According to PBEsol on r²SCAN+rVV10 geometries, the 180° domain wall on (10-10) in wurtzite Al0.741Zn0.130Ti0.130N (the zigzag inversion boundary IDB*, one random arrangement of 216 sites) (remark: not checked against measurements) has a wall energy of 189 mJ/m² and a mean barrier for the wall to move one step, held flat of 354 mJ/m². According to HSE06 on r²SCAN+rVV10 geometries, the 180-degree domain wall lying in (010) in ferroelectric Pca21 Hf0.857Y0.071Nb0.071O2 (tetragonal distortion pattern reversed across the wall, polar layers aligned, Pbca-like at the wall, single random configuration of 168 sites) (remark: not checked against measurements) has a wall energy of -25 mJ/m² and a mean barrier for the wall to move one step, held flat (with oxygen crossing the cation plane) of 301 mJ/m². At the r²SCAN on r²SCAN+rVV10 geometries level, the 180° domain wall on (010) in polar orthorhombic (Pca21) Hf0.500Zr0.500O2 (with the tetragonal pattern reversed and the polar layers in register, which is locally Pbca, one random arrangement of 168 sites) (remark: not checked against measurements) shows a wall energy of -20 mJ/m².